Simulation summary

r²SCAN run on amorphous Ga-Zn-O with Ga:Zn = 1:2, Zn atom (bonded to 4 O; 3.20 Å from the defect) at interstitial H (charge -1; as a hydroxyl; nearest metals Ga at 2.4 Å, Ga at 2.6 Å, Zn at 2.6 Å, Zn at 2.8 Å and Zn at 3.0 Å) (remark: not checked against measurements; a learned potential made the glass; metals trap two of the electrons, and in HSE06 such forms are almost never as stable as charge +1; without the cell's charged background, about 0.2 eV higher per unit of positive charge; with the core hole its sign may differ) finished: initial-state chemical shift of the Zn 1s binding energy from its mean in the defect-free film = 0.13 eV, initial-state Zn 1s core-level binding energy shift relative to the same atom in the defect-free structure = 0.12 eV
r²SCAN run on amorphous Ga-Zn-O with Ga:Zn = 1:5, Zn atom (with a share of the trapped electrons; neighbours O at 1.96, 1.97 and 2.04 Å; nearest metal Zn at 2.51 Å; 1.63 Å from the defect) at an O vacancy (charge 0; the missing O was bonded to 1 Ga and 3 Zn; nearest metals Zn at 1.5 Å, Zn at 1.6 Å, Zn at 1.6 Å, Ga at 2.6 Å and Zn at 3.2 Å) (remark: not checked against measurements; a learned potential made the glass; with the core hole its sign may differ) finished: initial-state chemical shift of the Zn 1s binding energy from its mean in the defect-free film = 0.46 eV, initial-state Zn 1s core-level binding energy shift relative to the same atom in the defect-free structure = 0.42 eV
r²SCAN run on amorphous In-Zn-O with In:Zn = 1:3, Zn atom (bonded to 4 O; 3.37 Å from the defect) at interstitial H (charge -1; as H on metal; nearest metals Zn at 1.6 Å, Zn at 2.4 Å, Zn at 2.4 Å, Zn at 2.7 Å and Zn at 3.2 Å) (remark: not checked against measurements; a learned potential made the glass; usually not the lowest form at this charge; includes a lasting rearrangement of the glass; without the cell's charged background, about 0.2 eV higher per unit of positive charge; with the core hole its sign may differ) finished: initial-state chemical shift of the Zn 1s binding energy from its mean in the defect-free film = 0.18 eV, initial-state Zn 1s core-level binding energy shift relative to the same atom in the defect-free structure = 0.11 eV